1. parallel bilayer BN on the sliding pathway with initial state Ab Bc and final state Ab Ca, 2 GPa pressure applied perpendicular to the layers, first letter is the lowest site, anion sites in capitals: rev-vdW-DF2 (remark: not checked against measurements; this method probably binds layers somewhat too strongly) sliding barrier 6.67 meV per unit cell, sliding barrier per area 1.224 meV/Å²
2. amorphous oxide of Ga and Zn in the atomic ratio 2:1, O atom (bonded to 2 Ga and 1 Zn at 1.89 to 1.90 Å), defect-free, melt-quenched sample 8: r²SCAN (remark: such values missed their lab check; a learned potential made the glass) quadrupole coupling C_Q of ¹⁷O 5.57 MHz, field-gradient asymmetry η 0.36
3. bare, unpassivated amorphous Al2O3, surface Al atom (bonded to 3 O, and to Cl of the adsorbate; 0.1 Å below the adsorbate-free surface's top heavy atom) beside intact adsorbed TiCl4, 0.90 nm⁻² coverage: HSE06 ΔSCF on r2SCAN+rVV10 geometries (remark: its lab check passed, but had no case like this; one small patch, and a learned potential made the glass; at best metastable, as a reacted form is lower) core-level Al 2p3/2 binding-energy shift (relative to the substrate's own line) 0.08 eV
4. free-standing graphene with a 16-atom hole (four rings, fused as in pyrene) whose 10 rim atoms each carry one F, in a 122-atom periodic cell of the sheet: r2SCAN+rVV10 radius of the widest straight channel through the sheet (to the nuclei) 2.82 Å, out-of-plane buckling 1.07 Å, largest displacement of an atom as the defect relaxes 1.67 Å
5. amorphous oxide of Ga and Zn in the atomic ratio 1:1, O atom (bonded to 1 Ga and 3 Zn; 3.70 Å from the defect) at interstitial H (charge +1; as a hydroxyl; nearest metals Ga at 2.3 Å, Zn at 2.4 Å, Zn at 2.5 Å, Ga at 2.7 Å and Ga at 2.8 Å): r²SCAN (remark: not checked against measurements; a learned potential made the glass; without the cell's charged background, about 0.2 eV higher per unit of positive charge; with the core hole its sign may differ) initial-state O 1s binding-energy shift (relative to its element's mean in the defect-free film) 0.87 eV, initial-state O 1s binding-energy shift (relative to the same atom without the defect) 0.35 eV
6. interstitial hydrogen in amorphous indium tungsten zinc oxide (In:W:Zn = 3:1:2), charge state -1, H forms a hydroxyl on an O with one Zn (2.15 Å) and two In neighbours (2.25, 2.27 Å), nearest other O 1.93 Å from H: r²SCAN (remark: a learned potential made the glass; this method's wavenumbers just missed their lab check) harmonic O-H stretch wavenumber 3539 cm-1, O-H bond length 0.975 Å, Bader charge of H 0.58 e
7. gaseous AlF(OH), name: fluoro(hydroxo)aluminium: binary-encounter-Bethe (BEB) theory on G0W0 levels//ωB97X-D3(BJ) (remark: not checked against measurements) total electron-impact ionization cross section at 10 eV 0.0971 Å², total electron-impact ionization cross section at 12 eV 0.306 Å², total electron-impact ionization cross section at 15 eV 0.777 Å², total electron-impact ionization cross section at 20 eV 1.98 Å², total electron-impact ionization cross section at 30 eV 3.77 Å², total electron-impact ionization cross section at 50 eV 5.37 Å²
8. cubic cadmium telluride, substitutional Cu on the Cd site, M_tot = 1 μ_B at q = 0, M_tot = 0 μ_B at q = -1: HISS (remark: such values missed their lab check) effective phonon energy (charge 0, along the 0/-1 configuration coordinate) 8 meV, relaxation energy (charge -1, from the geometry of charge 0) 0.14 eV, Huang Rhys factor (charge -1, from the geometry of charge 0) 12, effective phonon energy (charge -1, along the 0/-1 configuration coordinate) 10 meV, emission width at 0 K (electron capture at charge 0) 0.10 eV
9. a 3-layer stack of α-In2Se3-type In2S3 (fourfold side down) in AbBcA BcCaB CaAbC stacking, sites lettered from the bottom, anions in capitals: r2SCAN+rVV10 (remark: not checked against measurements; rough, as the gap is nearly or fully closed) mean electrostatic potential at layer 2's atoms minus layer 1's (from the bottom) -979.0 mV, electron transfer upward from layer 1 to layer 2 -15.27 ×10¹² cm⁻², mean electrostatic potential at layer 3's atoms minus layer 2's (from the bottom) -968.6 mV, electron transfer upward from layer 2 to layer 3 -15.66 ×10¹² cm⁻²
10. amorphous oxide of In and Zn in the atomic ratio 2:1, Zn atom (bonded to 4 O; to 5 O without the defect; 3.14 Å from the defect) at an O vacancy holding two H (charge 0; as two H on metals; the missing O was bonded to 2 In and 2 Zn; nearest metals Zn at 2.1 Å, In at 2.3 Å, In at 2.5 Å, In at 3.0 Å and Zn at 3.3 Å): HSE06 on r2SCAN geometries (remark: such values missed their lab check; a learned potential made the glass; includes a lasting rearrangement of the glass) quadrupole coupling C_Q of ⁶⁷Zn 21.7 MHz
11. amorphous oxide of In and Ga in the atomic ratio 2:1, O atom (bonded to 3 In and 1 Ga at 1.83 to 2.45 Å), defect-free, melt-quenched sample 7: HSE06 on r2SCAN geometries (remark: such values missed their lab check; a learned potential made the glass) quadrupole coupling C_Q of ¹⁷O 2.99 MHz
12. amorphous oxide of Ga and Zn in the atomic ratio 1:5, O atom (neighbours Zn at 1.83 Å (which has 4 O), Zn at 1.90 Å (4 O), Zn at 1.90 Å (4 O); 3.15 Å from the defect) at an O vacancy (charge 0; the missing O was bonded to 4 Zn; nearest metals Zn at 1.4 Å, Zn at 1.9 Å, Zn at 1.9 Å, Ga at 3.3 Å and Zn at 3.5 Å), spectral broadening 1 eV, measured ZnO peak used as the energy calibration standard: r2SCAN with a full core hole (remark: not checked against measurements; a learned potential made the glass) peak cross-section of the O K-edge absorption (1st of 3 peaks) 0.72 Mb, peak cross-section of the O K-edge absorption (2nd of 3 peaks) 0.99 Mb, peak cross-section of the O K-edge absorption (3rd of 3 peaks) 0.43 Mb
13. reaction Ir(MeCp)(cod)* → Ir(cyclo[CCH2CH2CHCHCH2CH2CH])(MeCp)* + H* on Ir(111) precovered with 5.0 O per nm², 1.61 nm² cell, cod: 1,5-cyclooctadiene: optB88-vdW//rev-vdW-DF2 (remark: the same calculation in rev-vdW-DF2 missed its lab check on clean surfaces' barriers; any barrier to entering the layer is left out) energy of the transition state relative to the gas-phase reactant -0.66 eV
14. α-cristobalite SiO2(101) with 2.4 OSiMe3 and 2.4 OH per nm², etch step (*O)Si(CH3)3 + HF(g) + NH3(g) → *OH + NH3(g) + SiF(CH3)3(g) (HF breaking the last Si-O back bond, with NH3 as the proton's relay), 1.63 nm² cell: ωB97M-V//r2SCAN+rVV10 (remark: not checked against measurements; a proton is already shared or passed in the adsorbed state) co-adsorption energy of both molecules before reaction (negative if bound) -1.35 eV
15. gas-phase reaction Ru(acac)2(CO) + cyclo[NHSiH2NHSiH2] → RuH(cyclo[NSiH2NHSiH2])(acac)2(CO), second reactant: a molecular model of a silazane ring of two Si; surface modeled: silicon nitride; acac: acetylacetonate: r2SCAN-D4//ωB97X-D3(BJ) (remark: not checked against measurements; the pair has a much lower bound form, so the molecule may stay on the site instead; the product's new H bridges the metal and a ligand's carbon; a structure keeps a stray imaginary mode; a species has a lower, rearranged form; the path may end in a higher isomer of the product) reaction enthalpy at 298 K 49.7 kJ/mol
16. trimolybdenum silicide (Pm-3n), substitutional Nb on the Mo site: r²SCAN (remark: not checked against measurements) solution energy (against bulk Nb and bulk Mo) -0.38 eV
17. rock salt-type AlN:Y (16.7% of cations), 0 GPa, Al40Y8N48 quasirandom supercell, single configuration: HSE06 on r2SCAN+rVV10 geometries (remark: not checked against measurements) highest filled level relative to the wurtzite phase's (aligned at the anions) 1.04 eV, lowest empty level relative to the wurtzite phase's (aligned at the anions) -0.21 eV
18. α-quartz germanium dioxide (P3121), pair made of substitutional F on the O site and substitutional Y on the Ge site, charge -2, atom: O with 1 Ge at 1.70 Å and 1 Y at 2.12 Å, 2.1 Å from the defect: r²SCAN Bader charge of O (ground state) -1.29 e, change in the Bader charge of O (from the perfect crystal) -0.03 e
19. H interstitial in the (011) twin boundary of TiSi2 with the C54 structure, areal solute density 1/1.13 nm⁻², indices referred to a cell with a < b < c: r²SCAN (remark: not checked against measurements; the fracture surfaces are metastable; may depend strongly on the coverage) Rice-Wang change in the work of separation per solute atom (negative if embrittling) (solute at its most stable site on either fracture surface) -0.73 eV
20. adsorbed CH3CHCH2 on the Si-terminated (111) surface of CoSi2 at a preadsorbed Si coverage of 16.1 atoms nm⁻², A = 1.12 nm²: RPBE//rev-vdW-DF2 (remark: the same calculation in rev-vdW-DF2 missed its lab check on clean surfaces) adsorption energy (negative if bound) -0.49 eV, change in adsorption energy from the clean surface (positive if weaker) -0.69 eV
21. zinc-blende gallium antimonide, substitutional Na on the Ga site, net charge -2, off-centre Na in the optimised geometry, akin to an interstitial with an adjacent vacancy: r²SCAN distance from Na to Sb (the 3 nearest Sb among the neighbors of Na and of its starting site) 2.90 Å, stretching force constant between Na and Sb (the 3 nearest Sb among the neighbors of Na and of its starting site) 2.6 eV/Å², distance from Na to Ga (the 3 nearest Ga among the neighbors of Na and of its starting site) 2.90 Å, stretching force constant between Na and Ga (the 3 nearest Ga among the neighbors of Na and of its starting site) 1.5 eV/Å², distance from Na to Sb (the 4th to 6th nearest Sb among the neighbors of Na and of its starting site) 3.24 Å, stretching force constant between Na and Sb (the 4th to 6th nearest Sb among the neighbors of Na and of its starting site) 0.8 eV/Å²
22. an O vacancy near the interface of amorphous Hf0.5Zr0.5O2 on amorphous SiO2, 0.3 Å into the amorphous Hf0.5Zr0.5O2 from interface 1, total charge +2, reaction: H in the O vacancy + H on a nearby anion → the vacancy + H2: r2SCAN + transition-state theory with a kT/h prefactor (remark: one path at one site in one model; may include a change elsewhere in the stack; more than one step, with one saddle converged; not checked against measurements) log10 of the zero-point-corrected forward rate per second (at 125 °C) -11.4, log10 of the zero-point-corrected forward rate per second (at 400 °C) -1.2, log10 of the zero-point-corrected reverse rate per second (at 125 °C) -9.0, log10 of the zero-point-corrected reverse rate per second (at 400 °C) 0.2
23. reaction Al(hfac)(CH3)* → Al(hfac)* + CH3* on Al/Cu-terminated η2-CuAl(001) (axes b < c < a), hfac: hexafluoroacetylacetonate: RPBE//rev-vdW-DF2 activation barrier from the adsorbed reactant 1.10 eV
24. a-Al2O3/a-In3GaZn2O8 stack, O atom (bonded to 2 Al at 1.70 to 1.72 Å with an angle of 145°; 2.6 Å from the defect's centre; 1.8 Å into the amorphous Al2O3 from the interface) at an O vacancy (charge 0; 0.6 Å into the amorphous In3GaZn2O8 from the interface) in a stack: PBEsol ΔSCF on HSE06 geometries (remark: atoms' shifts narrowly missed their lab check; one small model of the interface) core-level O 1s binding-energy shift (relative to the same atom without the defect) 0.10 eV, initial-state part of the O 1s shift (relative to the same atom without the defect) 0.37 eV, final-state (screening) part of the O 1s shift (relative to the same atom without the defect) -0.27 eV
25. IrF6* → IrF5* + F* step on IrSi(011) with Si termination, axes b < a < c, and 7.6 I per nm² preadsorbed, A = 1.57 nm²: harmonic transition-state theory on optB88-vdW//rev-vdW-DF2 (remark: the same calculation in rev-vdW-DF2 missed its lab check on clean surfaces' barriers; the layer rearranges into a higher form than its reference, and a lower one may exist; may be too fast, as any rise to the separated fragments isn't counted) log10 of the forward rate constant in s⁻¹ (200 °C) 10.3, log10 of the forward rate constant in s⁻¹ (300 °C) 10.7, log10 of the forward rate constant in s⁻¹ (400 °C) 11.0
26. grain-boundary Rh in bcc Mo, S3 (111)[1-10] symmetric tilt boundary, solute on the Mo site 1.9 Å away from the interface plane, boundary area of 0.69 nm² per solute atom: r²SCAN (remark: this method missed its lab check) segregation energy from a substitutional site in bulk Mo (negative if bound) -0.61 eV
27. hydroxylated monoclinic HfO2(001) (bridging OH density 7.6 nm⁻²), band of the O-H stretch of hydrogen-bonded OH bonded to two Hf (3 modes per cell) at the reacting site before the step O-H* + MoO2Cl2 → O-MoO2Cl* + HCl, simulation cell of 1.1 nm²: rev-vdW-DF2 (remark: not checked against measurements) infrared intensity (per cell, field normal to the surface) 9.4 km/mol
28. β-gallium oxide, pair made of substitutional In on the Ga site and interstitial O, q = -2, sites: O (3 Ga at 1.84–1.94 Å) and Ga (6 O at 1.94–2.07 Å): r²SCAN Bader charge of O (one atom 3.7 Å from the defect's centre) -1.29 e
29. 4H-silicon carbide (P63mc), Au interstitial defect, 4H polytype, charge +1, on the Si site with 4 C at 1.89 to 1.90 Å, atom: Au with 4 C at 2.05 to 2.44 Å and 1 Si at 2.27 Å, part of the defect: r2SCAN ΔSCF (remark: such values missed their lab check, which had only other elements; the frozen core may make Au's shifts too large) core-level Au 4f binding-energy shift (relative to Au on Si's site at charge -3) 2.85 eV, initial-state part of the Au 4f shift (relative to Au on Si's site at charge -3) 2.62 eV, final-state (screening) part of the Au 4f shift (relative to Au on Si's site at charge -3) 0.23 eV
30. pristine rutile TiO2(110), surface Ti atom (bonded to 4 O, and to 2 F of the adsorbate; 1.2 Å below the adsorbate-free surface's top heavy atom; Ti-O 1.78 to 2.08 Å, Ti-adsorbate F 1.98 to 2.06 Å) beside reacted MoF6 (split into F4MoO (with O from the slab, on O and Ti) and 2 × F (on Ti)), 0.87 nm⁻² coverage: r2SCAN ΔSCF on r2SCAN+rVV10 geometries (remark: its lab check passed, but had no case like this; other products may be lower; less sure for a transition metal in a compound) core-level Ti 2p3/2 binding-energy shift (relative to the substrate's own line) -0.03 eV, initial-state part of the Ti 2p3/2 shift (relative to the substrate's own line) -0.28 eV, final-state (screening) part of the Ti 2p3/2 shift (relative to the substrate's own line) 0.25 eV
31. excess Mo atom in non-crystalline ZrO2, energetically preferred site of each cell, arithmetic mean over cells: PBEsol on r2SCAN geometries (remark: not checked against measurements; a learned potential made the glass; charge or spin leaves the guest in some cells) transition level above valence band (+3/+2) 2.62 eV
32. Pca2₁ HfO2 with 12.5% La on cation sites, compensated by vacancies on 3.12% of O sites, film constrained in plane to the (111) net of the polar phase, biaxially strained by +2%, own lowest-energy orientation, alloy modeled by one Hf28La4O62 SQS: r2SCAN+rVV10 (remark: the best-oriented polar phase is strongly distorted) effective coordination number of La 7.3, mean bond length of La 2.454 Å, effective coordination number of Hf 6.4, mean bond length of Hf 2.133 Å, effective coordination number of O 3.2, mean bond length of O 2.146 Å